Calculated properties

Task: estimate the HSE06 hybrid DFT result for PbCd2S3 in P1 (remark: doubtful: it includes the strain energy of another functional's geometry).
Answer: energy relative to the Imm2 order 8.476 meV/atom

Task: estimate the GFN1-xTB (tight binding) result for Ga2AlP3 in Cc.
Answer: energy relative to the Imm2 order -0.114 meV/atom

Task: estimate the RPBE result for In2GaN3 in Cm.
Answer: energy relative to the Imm2 order 14.41 meV/atom